DFT results

crystal  symmetry  system  functional  remark  result
a-InGaZnO4 (cooling rate 270 K/ps)  -  O atom (bonded to 3 In and 1 Zn; 3.68 Å from the defect) at interstitial H (charge -1; as a hydroxyl; nearest metals Ga at 2.2 Å, In at 2.6 Å, In at 2.6 Å, Zn at 2.9 Å and In at 3.4 Å)  r²SCAN  such values missed their lab check; a learned potential made the glass; it may ionize in a larger cell; metals trap two of the electrons, and in HSE06 such forms are almost never as stable as charge +1; the sign means little, as η is near 1  quadrupole coupling C_Q of ¹⁷O -2.32 MHz; field-gradient asymmetry η 0.95
InGaZnO4 (R3m) with Hf on 25% of the In sites (3.1×10²¹ cm⁻³)  -  crystal with Ga and Zn in separate layers, periodic array of neutral dopants, at the undoped r2SCAN lattice, no spin-orbit coupling  LAK on r²SCAN geometries  the same calculation in HSE06 missed its lab check  optical effective mass along c (undoped host with as many electrons in rigid bands) 0.960 m_e; optical effective mass perpendicular to c (undoped host with as many electrons in rigid bands) 0.555 m_e
the gas-phase reaction TiCp(NMe2)3 + H2O → Ti(NMe2)3(OH) + CpH  -  -  PBE0-D3(BJ)  -  magnitude of the transition state's imaginary frequency 901 cm-1; O-H distance in the transition state (breaking bond) 1.355 Å; Ti-C distance in the transition state (breaking bond) 3.661 Å; C-H distance in the transition state (forming bond) 1.293 Å; Ti-O distance in the transition state (forming bond) 1.988 Å
gas-phase ion-pair formation e⁻ + InMe3(SMe2) → InMe3⁻ + Me2S⁺ + e⁻  -  -  PBE0-D3(BJ)//ωB97X-D3(BJ)  not checked against measurements  thermochemical threshold energy at 0 K 8.77 eV
an isolated pair of neutral Cr and Cs atoms  -  lowest electronic state found, spin-unrestricted  scalar-relativistic r²SCAN  -  net number of unpaired spins (0.3 Å apart) 1; net number of unpaired spins (0.35 Å apart) 1; net number of unpaired spins (0.45 Å apart) 1; net number of unpaired spins (0.5 Å apart) 1; net number of unpaired spins (0.6 Å apart) 1; net number of unpaired spins (0.7 Å apart) 1
cerium-doped ZrO2 in the polar Pca2_1 phase, Ce on 12.5% of cation sites  -  stress-free, one quasi-random Zr28Ce4O64 cell, lowest unconstrained path found for polarization reversal in 32 formula units  PBEsol  not checked against measurements  switching barrier 19.9 meV per formula unit
cubic GaAs  F-43m  in shear on (111) along [-1-12], other stresses relaxed  PBEsol  not checked against measurements  engineering shear strain at the peak stress 28 %
reaction Si2* → 2 Si* on Si-terminated MnP-type RhSi(011) (axes b < a < c)  -  -  RPBE//rev-vdW-DF2  not checked against measurements  reaction energy (each species adsorbed separately) -0.59 eV
surface reaction H2O_ads + Cl_ads → HCl_ads + OH_ads on Si-terminated Mo3Si(110)  -  -  harmonic transition-state theory on r²SCAN+rVV10//rev-vdW-DF2  the same calculation in rev-vdW-DF2 missed its lab check on barriers  log10 of the forward rate constant in s⁻¹ (200 °C, per site at unit coverages) 7.8; log10 of the forward rate constant in s⁻¹ (300 °C, per site at unit coverages) 8.8; log10 of the forward rate constant in s⁻¹ (400 °C, per site at unit coverages) 9.5; log10 of the backward rate constant in s⁻¹ (300 °C, per site at unit coverages) 12.2
free pair of neutral boron and iron atoms  -  lowest electronic state found, classical scattering by the repulsive part of the potential, by centre-of-mass energy  scalar-relativistic MP2  not checked against measurements; far from CCSD(T), as second order isn't enough  momentum-transfer cross section (at 100 eV) 1.71 Å²; momentum-transfer cross section (at 300 eV) 0.979 Å²; momentum-transfer cross section (at 1000 eV) 0.430 Å²; momentum-transfer cross section (at 3000 eV) 0.174 Å²
N adlayer on the Ni(111) surface  -  0.85 nm² cell  rev-vdW-DF2  the surface itself rearranges  work function (9.4 per nm²) 5.45 eV; mean Bader charge per adsorbate (9.4 per nm²) -0.94 e
Al(CH3CH(CH2)CH3)I* decomposition to Al(CH3CH(CH2)CH3)* + I* on the aluminum-terminated (110) surface of Al3Ta  -  -  harmonic transition-state theory on RPBE//rev-vdW-DF2  no saddle was found on the path  log10 of the forward rate constant in s⁻¹ (200 °C) 10.9; log10 of the forward rate constant in s⁻¹ (300 °C) 11.4; log10 of the forward rate constant in s⁻¹ (400 °C) 11.7; log10 of the backward rate constant in s⁻¹ (300 °C, per site at unit coverages) 13.1